Simulation summary

crystal & symmetry & case & functional & remark & result \\
\hline
CaLaSe2 & P4/mmm & - & SG4 & - & density of states N(E) averaged over approximately E_F ± 0.4 eV 0.371 states/eV per atom \\
ZrNbGe₂Sb₂ & No. 99 & neutral niobium-on-zirconium antisite defect, 24 atoms/cell & HSE06 & - & density of states N(E) averaged over approximately E_F ± 0.4 eV 0.243 states/eV per atom \\
Ca₃Ag₂Zn₇ & No. 12 & neutral calcium-on-silver antisite defect, 36 atoms/cell & HSE12s & - & density of states N(E) averaged over approximately E_F ± 0.4 eV 0.386 states/eV per atom \\
NiAl3 & Pnma & As substituting for Al (3-fold site), 1 in 24 & r²SCAN & - & density of states N(E) averaged over approximately E_F ± 0.4 eV 0.265 states/eV per atom \\
Sc₂HfIr₉ & No. 123 & neutral boron interstitial defect, 24 atoms/cell & HSE06 & - & density of states N(E) averaged over approximately E_F ± 0.4 eV 0.531 states/eV per atom \\
La₄GeSb & No. 11 & - & GGA-PBEsol & doubtful: it relaxed to a cell whose proportions differ from the given one's by over 8% & density of states N(E) averaged over approximately E_F ± 0.4 eV 1.178 states/eV per atom \\
La₂Pt₄NiGa₃ & No. 115 & neutral missing gallium atom (5-fold site), 30 atoms/cell & r²SCAN & - & density of states N(E) averaged over approximately E_F ± 0.4 eV 0.600 states/eV per atom \\
YMnC₂ & No. 194 & - & AM05 & - & density of states N(E) averaged over approximately E_F ± 0.4 eV 0.465 states/eV per atom; spin polarization around the Fermi energy 8.80 %; largest single-site spin moment (m_max) 2.220 μB \\
Sr₃CaZn₄ & No. 123 & hafnium substituting for calcium, 1 of 4 replaced & HSE06 & - & density of states N(E) averaged over approximately E_F ± 0.4 eV 0.595 states/eV per atom \\
Y₂Pd₂Si & No. 12 & - & r²SCAN & - & density of states N(E) averaged over approximately E_F ± 0.4 eV 0.588 states/eV per atom \\
W2Si & Fddd & - & LDA & - & density of states N(E) averaged over approximately E_F ± 0.4 eV 0.505 states/eV per atom \\
Rh3NiAl4 & P4/mmm & - & SCAN & - & density of states N(E) averaged over approximately E_F ± 0.4 eV 0.349 states/eV per atom \\